Within r2SCAN, Au2ScMg [No. 225] is found to have a formation enthalpy of -0.8 eV/atom.

Zr2Nb2CN3 [P4mm] was studied in OFR2 (remark: doubtful: it includes the strain energy of another functional's geometry), where its formation enthalpy equals -1.5 eV/atom.

Within MACE-MPA-0 (machine-learned potential), CoMn [Pm-3m] is found to have a formation enthalpy of -0.1 eV/atom.

MgCa2S3 [No. 9] was studied in r2SCAN, where its formation enthalpy equals -2.0 eV/atom.

WMo3V4 [No. 69] was studied in SevenNet-0 (machine-learned potential) (remark: doubtful: it relaxed to a cell whose proportions differ from the given one's by over 8%), where its formation enthalpy equals -0.1 eV/atom.

Within SG4, ZrZn2N2 [No. 164] is found to have a formation enthalpy of -0.6 eV/atom.

AgCaGeSi2 [No. 107] was studied in PBEsol, where its formation enthalpy equals -0.2 eV/atom.

Within r2SCAN, SnZn2SiN4 [No. 82] is found to have a formation enthalpy of -0.5 eV/atom.